[r2SCAN+rVV10] Sn-terminated 211 MAX-type Zr₂SnC(0001)–Tl(0001) interface: work of interfacial separation per unit area = 1.39 J m-2, adhesion energy W_ad (capped at twice the metal's surface energy) = 0.94 J m-2, equilibrium contact angle = 0 degrees, interfacial distance = 2.91 Å
[r2SCAN+rVV10] F-43m CdS(110) on P-4m2 InGaAs2(100) [zincblende (110)], fit 3: interface separation work (W_sep) = 0.55 J m-2, distance between the closest film and substrate atoms = 2.32 Å, interfacial dipole = -0.06 eV
[DFT (r2SCAN)] largely disordered Sr3Ti on amorphous HfO2 (remark: a learned potential made the glass; this method failed its lab check): Φ_m,eff = 3.362 eV
[DFT (r2SCAN)] antimony replacing silicon at the interface between Y₃Si₅(0001) and Si(111), at a coverage of 0.65 × 10¹⁴ atoms cm⁻² (remark: an idealized interface; this method failed its lab check): dopant segregation energy (interface minus Si bulk) = -0.69 eV, E_seg (relative to bulk Y₃Si₅) = 0.29 eV
[r2SCAN+rVV10 with HSE06 band edges] tetragonal IrO₂(110) on a tetragonal BaTiO₃(100) substrate (remark: this method failed a lab check: a barrier's change between two metals on one substrate): n-SBH = 1.26 eV, p-SBH = 2.02 eV
[r2SCAN+rVV10] hexagonal Ti(0001) deposited on cubic InP(110): shortest nearest-neighbor distance across the interface = 2.36 Å, interfacial dipole = 0.24 eV
[a dielectric-dependent hybrid with spin–orbit coupling] PbHf₀.₂₅Ti₀.₇₅O₃/Y₀.₅Bi₀.₅Al₀.₂₅Lu₀.₇₅O₃ heterojunction grown on SrTiO₃(001): VBO (PbHf₀.₂₅Ti₀.₇₅O₃ relative to Y₀.₅Bi₀.₅Al₀.₂₅Lu₀.₇₅O₃) = -0.156 eV, calculated band gap E_g of PbHf₀.₂₅Ti₀.₇₅O₃ = 2.447 eV, calculated band gap E_g of Y₀.₅Bi₀.₅Al₀.₂₅Lu₀.₇₅O₃ = 4.036 eV
[DFT (r2SCAN)] Ti3Pd5 on H-terminated diamond(001): interface energy per unit area = 1.53 J m-2
[r2SCAN+rVV10] rhombohedral PdCoO₂(011̄5) deposited on orthorhombic ThS₂(001): shortest nearest-neighbor distance across the interface = 2.20 Å, interfacial dipole = 0.05 eV
[r2SCAN+rVV10] ZrSeS/HfS₂ van der Waals heterostructure: E_b = 13.57 meV/Å^2, interlayer distance = 3.326 Å, interfacial dipole = 0.007 eV
[r2SCAN+rVV10 with HSE06 band edges] cubic Li₃NbO₄(100)/cubic CaSe(100) interface: VBO (Li₃NbO₄ relative to CaSe) = -2.97 eV, CBO (Li₃NbO₄ relative to CaSe) = -0.33 eV
[DFT (r2SCAN)] amorphous Hf₀.₈Zr₀.₂O₂/monolayer MoTe₂ (remark: a learned potential made the glass; this method failed its lab check): gate dielectric density = 8.292 g/cm3, high-frequency dielectric constant of the insulator = 4.254